Calculated properties

CaHfO₃ (space group R3c) was studied in PBE0, where its magnetic moment per atom equals 0.00 μ_B/atom.

K3CoO2 (space group P42/mnm) was studied in PBE, where its magnetic moment per atom equals 0.33 μ_B/atom.